Calculated properties

Formula & Symmetry & Functional & Result \\
\hline
hexagonal Be₂AlB₂ & P6₃/mmc, #194 & r2SCAN & shear modulus 150 GPa; elastic modulus (E) 339 GPa \\
orthorhombic SrMgSi & Pnma, #62 & r2SCAN & crystallographic density Dx 3.07 g/cm^3; decomposition energy (negative if stable) 13 meV/atom; E_coh per atom 3.19 eV per atom \\